Simulation summary

crystal; symmetry; case; theory; remark; result
Au_i in amorphous La2O3; -; charge 0, mean over cells' lowest sites; r2SCAN; "this method missed its lab check; a learned potential made the glass; charge or spin leaves the guest in some cells"; shortest Au–X distance (X = any atom) 2.09 Å
metallic silver (Ag); Fm-3m, No. 225; gold replacing silver at the pure edge (1/2)⟨110⟩ dislocation, Burgers vector 1/2⟨110⟩, line along ⟨112⟩, glide plane (111), one defect per 9.9 Å of line; PBEsol; -; "shortest interatomic distance to Au at the core 2.73 Å; Löwdin Q(Au), core site 0.09 e; distance r from the core center, most stable site 5.5 Å; percentage excess in Voronoi volume at its preferred site in the pristine core -2.0 %"